Computed values

With PW91, we obtain for β-LiAl in Fd-3m (-1.5% uniaxial strain along [111]) a density of electronic states g(E) within roughly 0.2 eV on either side of the Fermi level of 0.169 states/eV per atom, a mean carrier speed at the Fermi energy of 5.497 10⁵ m/s, a polarization-averaged intraband plasma energy of 2.858 eV, a Drude plasma frequency for light polarized along c of 2.462 eV, a direction-averaged ρλ of 35.80 10⁻¹⁶ Ω m² and a product of resistivity and electron mean free path in the ab plane of 31.68 10⁻¹⁶ Ω m². With PW91, we obtain for AgZn₂ in I4/mcm, tetragonal a density of electronic states g(E) within roughly 0.2 eV on either side of the Fermi level of 0.290 states/eV per atom. With DFT-PBEsol, we obtain for fluorite-type AuIn₂ (-2% uniaxial deformation along [110]) a density of electronic states g(E) within roughly 0.2 eV on either side of the Fermi level of 0.348 states/eV per atom, a mean carrier speed at the Fermi energy of 11.26 10⁵ m/s, a polarization-averaged intraband plasma energy of 7.422 eV, a direction-averaged ρλ of 11.03 10⁻¹⁶ Ω m², a strain energy Es of 1.674 meV/atom and a longitudinal stress in uniaxial tension (+) or compression (−) of -1.209 GPa. With DFT (LDA), we obtain for CaCuP in P6₃/mmc, hexagonal (remark: doubtful) a density of electronic states g(E) within roughly 0.2 eV on either side of the Fermi level of 0.082 states/eV per atom.